{"formula": "Hg2TcO2F4", "sg": "C2/m", "xc": "HSE06 hybrid DFT", "calculated band gap E_g [eV]": 2.30}
{"formula": "RhMo₂", "sg": "I4/mmm", "xc": "r2SCAN meta-GGA", "Mo 4d orbital occupancy per atom": 5.1, "centre of gravity of the occupied Mo 4d states with respect to the Fermi energy [eV]": -2.75, "Rh 4d orbital occupancy per atom": 8.2, "centre of gravity of the occupied Rh 4d states with respect to the Fermi energy [eV]": -3.24}